Calculated properties

| Compound | Symmetry | Functional | Result |
|---|---|---|---|
| TiMnCo | Imma | DFT (r2SCAN) | absorption of a small sphere in water (400 to 700 nm) 12 μm²/μm³; absorption of a small sphere in water (700 to 1350 nm) 4.1 μm²/μm³ |
| Ba$_2$Zn$_5$Si$_3$ | P4mm, no. 99 | DFT (r2SCAN) | elastic constant (C11) 112 GPa; elastic constant (C12) 34.9 GPa; elastic constant (C13) 42.9 GPa; elastic constant (C33) 101 GPa; elastic constant (C44) 55.3 GPa; elastic constant (C66) 41.9 GPa |
| V$_5$CoRu$_6$ | Cmmm, no. 65 | DFT (r2SCAN) | field gradient Vzz (Co) 0.83 ×10²¹ V/m²; field gradient's asymmetry (Co) 0.57; quadrupole coupling size (Co) 8.46 MHz; highest NQR line (Co) 1.75 MHz |
| Ba$_4$HfNb$_9$O$_{18}$ | P4/mmm, no. 123 | DFT (r2SCAN) | electrons per atom (filled shells, Ba 5p) 5.9; band centre from the Fermi level (filled shells, Ba 5p) -13.57 eV; electrons per atom (filled shells, Hf 5d) 1.7; band centre from the Fermi level (filled shells, Hf 5d) -5.37 eV; electrons per atom (filled shells, Nb 4d) 3.3; band centre from the Fermi level (filled shells, Nb 4d) -3.76 eV |
| NaMgBi | P4/nmm, no. 129 | r2SCAN+rVV10 | bulk modulus 27 GPa |
| Nb4NiRh4 | I4/mmm | DFT (r2SCAN) | field gradient Vzz (Nb) -1.56 ×10²¹ V/m²; field gradient's asymmetry (Nb) 0.84; quadrupole coupling size (Nb) 12.1 MHz; highest NQR line (Nb) 1.89 MHz; field gradient Vzz (Ni) -0.36 ×10²¹ V/m²; field gradient's asymmetry (Ni) 0.00 |
| Sr$_6$AlSb$_2$ | P$\bar{6}$2m, no. 189 | r2SCAN+rVV10 | calculated band gap with spin-orbit coupling 0.00 eV |
| CuCd2GaS4 | Cm | DFT (r2SCAN) | mean Bader charge (Cu) 0.55 e; mean Bader charge (Cd) 0.91 e; mean Bader charge (Ga) 1.29 e; mean Bader charge (S) -0.91 e |
| Mg$_4$Pd$_5$Au$_4$ | I4/m, no. 87 | DFT (r2SCAN) | interband ε2 (0.5 eV) 88; interband ε2 (0.75 eV) 39; interband ε2 (1 eV) 23; interband ε2 (1.25 eV) 23; interband ε2 (1.5 eV) 22; interband ε2 (2 eV) 14 |
| K$_2$AsHF$_6$ | P1, no. 1 | DFT (r2SCAN) | quadrupole coupling size (H) 0.078 MHz; highest NQR line (H) 0.060 MHz |
| NaBaNdGe3O9 | P212121 | DFT (r2SCAN) | nearest neighbours (Ge–O) 1.71 Å; nearest neighbours (Na–O) 2.33 Å; nearest neighbours (Nd–O) 2.35 Å; nearest neighbours (Ba–O) 2.70 Å |
| bismuth sulfide | C2/m, no. 12 | r2SCAN+rVV10 | hole density of states mass 3.3 m_e; effective density of valence states at 300 K 1.5e+20 per cm³; distance to the next valence band 0.06 eV |
| CuAuIn$_2$Te$_4$ | I$\bar{4}$2m, no. 121 | r2SCAN+rVV10 | nearest neighbours (Cu–Te) 2.56 Å; nearest neighbours (Au–Te) 2.73 Å; nearest neighbours (In–Te) 2.82 Å |
| tetragonal As2Co2Pr | I4/mmm | DFT (r2SCAN) | bulk modulus 109 GPa |
| GaSnMoO6 | P42nm | r2SCAN+U | mean spins with what they induce (Mo) 1 μB |
| Gd$_2$RhAu | Amm2, no. 38 | DFT (r2SCAN) | mean Bader basin volume (Gd) 18.3 Å³; mean Bader basin volume (Rh) 27.0 Å³; mean Bader basin volume (Au) 28.3 Å³ |